Simulation summary

NaSeH (R3m) was studied in DFT-r2SCAN, where its nearest neighbours (H–Se) equals 1.47 Å and its nearest neighbours (Na–Se) equals 3.06 Å.
Within DFT-r2SCAN, CuZrTiSe4 (Imma) is found to have a nearest neighbours (Cu–Se) of 2.38 Å, a nearest neighbours (Ti–Se) of 2.62 Å and a nearest neighbours (Zr–Se) of 2.69 Å.
NaHSeO4 (P21/c) was studied in DFT-r2SCAN, where its nearest neighbours (H–O) equals 1.00 Å, its nearest neighbours (Se–O) equals 1.62 Å and its nearest neighbours (Na–O) equals 2.36 Å.
Within DFT-r2SCAN, NpTiS3 (Pnma) is found to have a nearest neighbours (Ti–S) of 2.38 Å and a nearest neighbours (Np–S) of 2.92 Å.
SrCa6 (R-3) was studied in DFT-r2SCAN, where its nearest neighbours (Ca–Ca) equals 3.83 Å and its nearest neighbours (Sr–Sr) equals 3.88 Å.
ZnIn4Ga5 (C2) was studied in DFT-r2SCAN, where its nearest neighbours (Ga–Ga) equals 2.68 Å, its nearest neighbours (Zn–Ga) equals 2.68 Å and its nearest neighbours (In–Ga) equals 2.89 Å.
Ca3SeF3 (R-3) was studied in DFT-r2SCAN, where its nearest neighbours (Ca–F) equals 2.33 Å and its nearest neighbours (Ca–Se) equals 2.90 Å.
C22H26F6N6O8PtS2 (P-1) was studied in r²SCAN+rVV10, where its nearest neighbours (N–H) equals 1.01 Å, its nearest neighbours (H–C) equals 1.08 Å, its nearest neighbours (N–C) equals 1.28 Å, its nearest neighbours (C–O) equals 1.32 Å, its nearest neighbours (C–F) equals 1.34 Å and its nearest neighbours (C–C) equals 1.39 Å.
Within DFT-r2SCAN, LaCu2Al2 (I4/mmm) is found to have a nearest neighbours (Cu–Al) of 2.52 Å and a nearest neighbours (La–Cu) of 3.20 Å.
WNi4P16 (C2/c) was studied in DFT-r2SCAN, where its nearest neighbours (P–P) equals 2.19 Å, its nearest neighbours (Ni–P) equals 2.21 Å and its nearest neighbours (W–P) equals 2.47 Å.
Ni5Sb(PO4)6 (R3) was studied in r²SCAN+U, where its nearest neighbours (P–O) equals 1.49 Å, its nearest neighbours (Sb–O) equals 1.92 Å and its nearest neighbours (Ni–O) equals 1.96 Å.
La2CoIr4As3 (P-4m2) was studied in DFT-r2SCAN, where its nearest neighbours (Ir–As) equals 2.44 Å, its nearest neighbours (Co–Ir) equals 2.46 Å and its nearest neighbours (La–As) equals 3.22 Å.
Within r²SCAN+rVV10, Tl3Ce2YS6 (C2/m) is found to have a nearest neighbours (Y–S) of 2.76 Å, a nearest neighbours (Ce–S) of 2.85 Å and a nearest neighbours (Tl–S) of 3.21 Å.
Ti3MnRh2Al3 (P-62m) was studied in DFT-r2SCAN, where its nearest neighbours (Ti–Mn) equals 2.42 Å, its nearest neighbours (Ti–Rh) equals 2.66 Å and its nearest neighbours (Rh–Al) equals 2.68 Å.
Hf3Pd12Ag (P4/mmm) was studied in DFT-r2SCAN, where its nearest neighbours (Hf–Pd) equals 2.73 Å, its nearest neighbours (Pd–Pd) equals 2.80 Å and its nearest neighbours (Pd–Ag) equals 2.81 Å.
MgRu2As2 (I4/mmm) was studied in DFT-r2SCAN, where its nearest neighbours (Ru–As) equals 2.40 Å and its nearest neighbours (Mg–Ru) equals 3.20 Å.